Calculated properties

r2SCAN-D4/SMD//B3LYP-D4 with no outer waters run on aqueous conversion of [MoO3(H3SiO4)2(H2O)]²⁻ (distorted octahedral, singlet, ligand bound by 2 O, protonated at O ×6) to [MoO3(H3SiO4)2]²⁻ (trigonal bipyramidal, singlet, ligand bound by 2 O, protonated at O ×6), balanced by liquid water; ligand, in any protonation state: silicate (remark: not checked against measurements) finished: standard-state Gibbs free energy change (25 °C) = -0.5 kJ mol⁻¹
ωB97M-V/SMD//B3LYP-D4 with no outer waters run on aqueous conversion of [In(HO2)3(H2O)3] (octahedral, singlet, ligand bound by 3 O, protonated at O ×3) to [In(HO2)3(H2O)2] (trigonal bipyramidal, singlet, ligand bound by 3 O, protonated at O ×3), balanced by liquid water; ligand, in any protonation state: peroxide (remark: not checked against measurements) finished: standard-state Gibbs free energy change (25 °C) = 6.0 kJ mol⁻¹
PBE0-D3(BJ)/SMD//B3LYP-D4 with no outer waters run on the aqueous conversion of [Cu(H2PO4)(H2O)5]⁺ (octahedral, doublet, ligand bound by 1 phosphoryl O, protonated at phosphoryl O ×2) to [Cu(H2PO4)(H2O)3]⁺ (square planar, doublet, ligand bound by 1 phosphoryl O, protonated at phosphoryl O ×2), balanced by liquid water; ligand, in any protonation state: phosphate (remark: not checked against measurements) finished: standard-state Gibbs free energy change (25 °C) = 6.1 kJ mol⁻¹
LC-ωPBE-D3(BJ)/SMD//B3LYP-D4 with no outer waters run on the aqueous conversion of [Cu(C2H7NO)(H2O)4]²⁺ (octahedral, doublet, ligand bound by 1 alcohol OH and 1 amine N, protonated at coordinated alcohol O) to [Cu(C2H7NO)(H2O)4]²⁺ (square pyramidal, doublet, ligand bound by 1 amine N, protonated at alcohol O), ligand, in any protonation state: ethanolamine (remark: not checked against measurements) finished: standard-state Gibbs free energy change (25 °C) = 28.3 kJ mol⁻¹